DFT results

formula	space group	system	functional	result
barium copper sulfide BaCu<sub>2</sub>S<sub>2</sub>	C2/m, monoclinic	gap: HSE06, wavelength: 589, thickness: 500	an independent-particle absorption spectrum (r2SCAN, shifted to HSE06's gap)	calculated energy of the absorption threshold above the fundamental gap 0.34 eV; spread in the absorption edge across light polarizations 0.57 eV; linear absorption coefficient at a wavelength of 589 nm 2.02 per μm; photovoltaic efficiency limit for an absorber thickness of 500 nm 19.0 %; n at 589 nm 2.85; birefringence Δn at 589 nm 0.299
TaS<sub>2</sub>Cl<sub>2</sub>	C2/m, monoclinic	gap: HSE06, wavelength: 589, thickness: 500	an independent-particle absorption spectrum (r2SCAN+rVV10, shifted to HSE06's gap)	calculated energy of the absorption threshold above the fundamental gap 0.40 eV; n at 589 nm 2.50; birefringence Δn at 589 nm 0.258
BeSiAs<sub>2</sub>	Pmc2<sub>1</sub>, orthorhombic	gap: HSE06, wavelength: 589, thickness: 500	an independent-particle absorption spectrum (r2SCAN, shifted to HSE06's gap)	calculated energy of the absorption threshold above the fundamental gap 0.63 eV; n at 589 nm 3.34; birefringence Δn at 589 nm 0.128